β′-MoO3 (space group P21/c), Ru substituting for Mo (site 2 of 2), 1 in 8 | PBEsol (remark: doubtful: the moment doesn't fit the electron count, so bands are partly filled on this k-mesh) | net spin moment of the cell: 1.333 μB | largest spin moment on one atom: 0.489 μB
cubic CaHe₂ZrF₆ (space group Fm3̄m), neutral vacant Ca site, vs. pure elements, 40 atoms/cell | HSE06 (remark: doubtful: it includes the strain energy of another functional's geometry) | defect formation energy: 17.68 eV
hexagonal potassium copper selenide (KCuSe) (space group P6₃/mmc), As incorporated on the Se sublattice, 1-in-8 replacement | HSE06 (remark: doubtful: it includes the strain energy of another functional's geometry) | substitution energy: 1.91 eV
CdHgSSe (space group P3m1) | r2SCAN | volume: 27.4 Å³ per atom
Ag2CdSiS2Se2 (space group C2), Te substituting for Se, 1 in 8 | HSE12 | theoretical widest gap near the Fermi level: 1.851 eV | theoretical gap between filled and empty levels: 1.851 eV
orthorhombic rhodium nickel tin germanide (Rh₈Ni₆SnGe) (space group Cmmm) | r2SCAN (remark: doubtful) | energy of formation: -0.08 eV per atom
CaBe2P2 (space group P-3m1), (10-11) surface, 8.7 Å film | WC | electron affinity: 2.85 eV
RhNi2Te6 (space group P-31m), (11-20) surface, 13.4 Å film | r²SCAN+rVV10 (remark: doubtful: it includes the strain energy of another functional's geometry) | surface energy: 0.78 J/m²
trigonal intermetallic AuSnBi (space group P3m1) | HSE06 | theoretical band gap: 0.00 eV
CoNiCu2 (space group P-6m2), (11-20) surface, 7.4 Å film | LDA | density of states within about 0.2 eV of the Fermi level: 1.081 states/eV per atom | spin polarisation near the Fermi level: -68.94 % | largest spin moment on one atom: 1.817 μB
Ta4Nb3N7 (space group P-6m2) | PBEsol | elastic constant C33: 843.2 GPa | elastic constant C44: 246.4 GPa | Poisson's ratio (Hill average): 0.204
Fe7Co2 (space group P-3m1), (0001) surface, 7.3 Å film | vdW-DF2 | density of states within about 0.2 eV of the Fermi level: 0.928 states/eV per atom | spin polarisation near the Fermi level: -64.35 % | largest spin moment on one atom: 2.975 μB